luberoite (Pt5Se4), (001)-oriented surface
functional: RPBE
adsorption energy of O by RPBE: 2.26 eV
adsorption energy of OH by RPBE: 1.04 eV
adsorption energy of O less that of OH by RPBE: 1.22 eV

Co2GaTi (Fm-3m)
functional: r2SCAN
net moment: 0.0 μB per atom
measured: saturation moment per atom = 0.188 μB (L2_1)

Fe4Ga (I4/m), (100) surface
functional: r2SCAN
surface energy: 2.0 J/m²

BiNaO6Pb2 (R3)
functional: HSE06
net moment: 0.0 μB per atom